HISS predicts that an O vacancy with added N near the interface of amorphous SiO2 on amorphous InGaZnO4 (1.3 Å into the amorphous InGaZnO4 from interface 1) (remark: one site in one model; a metastable level in HSE06; includes a wider rearrangement of the stack; the same calculation in HSE06 missed its lab check) has a transition level above valence band of amorphous InGaZnO4 (+2/+1) of 2.41 eV.